formula; space group; system; theory; result
Y3Se2S2; C2/m; -; PBEsol; atomic volume 24 Å³ per atom
Pd2NiAu; P4/mmm; -; HSE12; net magnetic moment μ 0.4 μB per atom
chalcopyrite AgAlSe2; -; vanadium-for-silver substitution, 10% V substitution; AK13; "net spin magnetization integrated over the cell 4 μB; largest atomic spin magnetic moment 3.141 μB"
BaAg2Ga3; P6/mmm; -; HSE06; calculated band-gap energy 0.0 eV